Computed values

According to r2SCAN+rVV10, atomic H adsorbed on Ru(0001), with a full layer of H in fcc hollows (coverage 0.99 per nm²) has a min. d(H–Ru), adsorbate H to surface Ru of 1.59 Å.